DFT results

Crystal, Space group, System, Method, Remark, Result
cobalt metal, #194, "cleavage fracture along a (0001) sheet of H_i defects, 1 H per primitive in-plane unit cell (planar density 19.12 × 10¹⁴ cm⁻²), electrically neutral cell, fracture plane between layers originally 1.98 Å apart", r2SCAN+rVV10 on rescaled PBEsol geometries, -, "change in relaxed work of separation per H atom (bulk-to-surface segregation energy, negative if embrittling) -0.55 eV; relative shift of the relaxed separation work from the pure-crystal value -32.8 %"
hafnon (hafnium orthosilicate), -, "H_i–B_Si, ground-state configuration in each charge state", r²SCAN, the pair may not be bound; not checked against measurements, "lowest of the three principal elastic dipole components, charge -2, Fermi level pinned to the VBM (positive = lattice dilation) 0.5 eV; P2 (principal elastic dipole components ordered P1 ≤ P2 ≤ P3, positive = expansive), q = -2, EF = E_VBM 3.3 eV; maximum eigenvalue of the elastic dipole tensor Pij for q = -2 and EF = E_VBM (positive = expansive) 12.2 eV"
Cu3Al, #59, "V_Cu center, mult. 2, site sym. mm2, cell with a < b", r2SCAN + dilute-defect thermodynamics, this method missed its lab check on diffusion in compounds, "apparent defect formation energy at 300 °C, stoichiometric composition 0.99 eV; apparent defect formation energy at 300 °C, 0.2 at.% excess Al 0.91 eV; apparent defect formation energy at 300 °C, 0.2 at.% excess Cu 1.08 eV"
aqueous reaction CH3COOH + Ga(OH)2(NHGa(OH)2(H2O))(H2O) → Ga(OH)2(OC(O)(CH3))(H2O) + Ga(OH)2(NH2)(H2O), -, "1 M undissociated species in pure water, implicit solvent only", DLPNO-CCSD(T)/CBS//B3LYP-D4 plus ωB97M-V/SMD solvation, checked against only a few measurements, free-energy change ΔG from reactants to products at 25 °C -26.8 kJ/mol